First-principles data

Ca3SiO5 in P-43m, No. 215; DFT (PBEsol); formation energy per atom: -3.03 eV per atom [measured: Ca3SiO5 (phase not stated): formation enthalpy -2931 kJ/mol (298 K)]
Ni2CuSn in I-4m2; r2SCAN meta-GGA; formation energy per atom: -0.04 eV per atom